First-principles data

HfC(100)/Bi2O2Te(103) by r2SCAN+rVV10 (remark: this method failed a lab check: work of separation) -> work of separation 1.11 J/m²
a-Sc0.7Si0.3O1.65 on a Si substrate by r2SCAN with hybrid band edges (remark: a learned potential made the glass; this method failed its lab check) -> electron barrier 2.138 eV, hole barrier 3.585 eV
PtSe2(0001)/Na3PaF8(112) by r2SCAN+rVV10 -> shortest distance across 2.81 Å, interface dipole 0.04 eV
vertical PtSeTe/WTeS heterostructure of monolayers by r2SCAN+rVV10 with HSE06 band edges (remark: this method failed a lab check: barrier for holes) -> hole barrier from the lower sheet into the upper -1.076 eV
In substituting for Si at the Si(111)/SiO2 interface (abrupt model), 1.95 × 10¹⁴ atoms per square centimeter by DFT-r2SCAN (remark: includes band bending; an idealized interface; this method failed its lab check) -> potential step from the dopant (rise of SiO2's bands against Si's) 0.13 eV
Al substituting for Si at the Sc3Si5(11-20)/Si(001) interface, 1.12 × 10¹⁴ atoms per square centimeter by DFT-r2SCAN (remark: a nearly equal site gives another shift; the reference site may not be converged; an idealized interface; this method failed its lab check) -> segregation energy (from the interior of Si) -1.08 eV, segregation energy (from the interior of Sc3Si5) 0.16 eV, partition energy (inside Sc3Si5 less inside Si) -1.24 eV
interstitial F at the C49-TiSi2(021)/Si(110) interface, 1.19 × 10¹⁴ atoms per square centimeter by DFT-r2SCAN (remark: another sort of site lies lower; an idealized interface; this method failed its lab check) -> shift of the electron barrier (doped less clean) -0.12 eV
Mg0.9375Zn0.0625S–In0.5625Al0.125Ga0.3125P heterointerface on Ge(110) by HSE06+SOC (remark: this method failed a lab check: barrier for electrons) -> electron barrier from the first layer into the second -0.344 eV
Pd(001)/TiSi(001) interface by r2SCAN+rVV10 (remark: this method failed its lab check) -> work of separation 4.26 J/m², work of adhesion (at most twice the metal's surface energy) 4.20 J/m², contact angle 0 degrees
film of InAs(110) on LaCrO3(001) by r2SCAN+rVV10 with HSE06 band edges -> valence offset (film less substrate) 1.71 eV, conduction offset (film less substrate) -2.40 eV
AlN(11-20)/Ni(110) by r2SCAN+rVV10 (remark: this method missed its lab check) -> static permittivity of the film along the normal 7.86
crystalline Rh/a-HfO2 interface, with 7 O/nm² at the interface by r2SCAN with HSE06 band edges (remark: a learned potential made the glass; doubtful) -> hole barrier 2.006 eV